First-principles data

A Sn atom (bonded to 4 N, and to O of the surface) of intact adsorbed Sn(NMe2)4 on dried non-crystalline SiO2 with strained, surface-exposed Si and free OH at an areal density of 1.4 nm⁻² (coverage 0.69 per nm²) was studied in r²SCAN+rVV10 (remark: one small patch, and a learned potential made the glass; the surface is metastable, as it has a lower form), where its smallest bonded Sn–N distance equals 2.01 Å, its longest Sn–N bond length equals 2.34 Å, its adsorbate–surface Sn–O bond length equals 2.05 Å and its z − z(top heavy atom of the adsorbate-free surface) equals 1.3 Å.